Simulation summary

DFT-r2SCAN predicts that BeKSbF6 in P21 has a formation energy of -2.96 eV per atom.
r2SCAN+rVV10 predicts that Zn2Mn2CsAs3 in P4mm has a formation energy of -0.49 eV per atom.
r2SCAN+U gives Hg2FeWO6 in P-1 a formation energy of -1.41 eV per atom.
r2SCAN+rVV10 predicts that CuMn2InTe4 in I-42m has a formation energy of -0.43 eV per atom.
DFT-r2SCAN gives NiSr2LiO6 in Fm-3m a formation energy of -1.72 eV per atom.
DFT-PBE gives Ta2ErB6 in P6/mmm a formation energy of -0.74 eV per atom.
DFT-r2SCAN gives WHf2O6 in Cmmm a formation energy of -3.09 eV per atom.
DFT-PBE gives MnP-type zirconium monotelluride a formation energy of -0.88 eV per atom.
r2SCAN+D4 predicts that W3O2Cl14 in P-1 has a formation energy of -1.29 eV per atom.
DFT-PBE gives FeSb3 in R-3c a formation energy of 0.18 eV per atom.
r2SCAN+rVV10 predicts that Li3MoO5H in R3m has a formation energy of -2.11 eV per atom.
DFT-r2SCAN gives K3Ag(CN)3 in P-1 a formation energy of -0.17 eV per atom.
DFT-r2SCAN gives Pd3HgSn8 in Pm-3m a formation energy of -0.17 eV per atom.
DFT-r2SCAN gives Fe2W3SiC3 in Amm2 a formation energy of -0.04 eV per atom.
DFT-HSE06 predicts that CsTlHfO3 in Cmcm has a formation energy of -2.27 eV per atom.
DFT-r2SCAN gives NbFeCoZn in F-43m a formation energy of -0.06 eV per atom.